When the gas-phase formation of SiHI₂CH₂CH₃ and ZnH(C₂H₅) from SiH₂I₂ and Zn(C₂H₅)₂ via ligand exchange is calculated with PW6B95-D3(BJ)//ωB97X-D3(BJ) (remark: not checked against measurements), the ΔH‡(298 K) relative to separated reactants on the singlet surface is 101.0 kJ/mol. When the gas-phase reaction Hf(CH3O)3Cp + SiH(OSiH3)3 → Hf(Si(OSiH3)3)(CH3O)2Cp + CH3OH (second reactant: a molecular model of a hydride; surface modeled: silica) is calculated with PW6B95-D3(BJ)//ωB97X-D3(BJ) (remark: not checked against measurements), the ΔH‡(298 K) relative to separated reactants on the singlet surface is 139.6 kJ/mol. When the gas-phase reaction SiF₄ + HI → SiF₃I + HF is calculated with ωB97M-V//ωB97X-D3(BJ) (remark: this method missed its lab check on activation energies), the ΔH‡(298 K) relative to separated reactants on the singlet surface is 174.7 kJ/mol. When the gas-phase reaction CoCp(cod) + NH3 → Co(NH2)(cod) + CpH (cod: 1,5-cyclooctadiene) is calculated with ωB97M(2)//PBE0-D3(BJ) (remark: not checked against measurements; the saddle lies below the separated products; far from the other functionals; the products need a change of spin; the barrier from the reactants' complex may be much higher), the single-step enthalpy of the transition state relative to separated reactants at 298 K is 267.2 kJ/mol. When the gas-phase reaction Si(nPr)4 → SiH(nPr)3 + propene is calculated with r2SCAN-D4//PBE0-D3(BJ) (remark: not checked against measurements), the Δ‡H at 298 K (one step) is 327.4 kJ/mol. When the gas-phase oxidative addition IrCp(CO) + H2O → IrHCp(OH)(CO) is calculated with ωB97M-V//ωB97X-D3(BJ) (remark: this method missed its lab check on activation energies; strong spin-orbit coupling is left out), the ΔH‡(298 K) relative to separated reactants on the triplet surface is 129.4 kJ/mol. When the gas-phase reaction SiH3(OSiH3) → SiH2 + SiH3(OH) is calculated with ωB97M(2)//PBE0-D3(BJ) (remark: not checked against measurements), the Δ‡H at 298 K (one step) is 340.9 kJ/mol. When the gas-phase reaction Al(CH3CH(CH2)CH3)2Br → Al(CH3CH(CH2)CH3)(CH3)Br + CH3CHCH2 is calculated with r2SCAN+rVV10//PBE0-D3(BJ) (remark: the same calculation in ωB97M-V missed its lab check on main-group barriers), the one-step enthalpy of activation, 298 K is 125.5 kJ/mol. We ran ωB97M(2)//PBE0-D3(BJ) on the gas-phase reaction GeH3(vinyl) → GeH2 + C2H4 (remark: not checked against measurements) and found that its Δ‡H at 298 K (one step) is 244.3 kJ/mol. We ran ωB97M-V//ωB97X-D3(BJ) on the protolytic ligand substitution of TaF₅(g) with (CH₃)₂NNH₂(g) that produces Ta(CH₃N(CH₃)NH)F₄(g) and releases HF(g) (remark: this method missed its lab check on activation energies; the saddle lies below the separated products) and found that its ΔH‡(298 K) relative to separated reactants on the singlet surface is -2.6 kJ/mol. When the gas-phase reaction HfCp2Cl2 + B(OH)(OSiH3)2 → Hf(OB(OSiH3)2)Cp2Cl + HCl (second reactant: a molecular model of boron's hydroxyl; surface modeled: silica) is calculated with PW6B95-D3(BJ)//ωB97X-D3(BJ) (remark: not checked against measurements; the saddle lies below the separated products), the ΔH‡(298 K) relative to separated reactants on the singlet surface is 18.8 kJ/mol. We ran r2SCAN-D4//PBE0-D3(BJ) on the gas-phase reaction PdCp(allyl) + HF → PdCpF + propene (remark: not checked against measurements; the saddle lies below the separated products; the products need a change of spin; the barrier from the reactants' complex may be much higher) and found that its single-step enthalpy of the transition state relative to separated reactants at 298 K is 58.3 kJ/mol.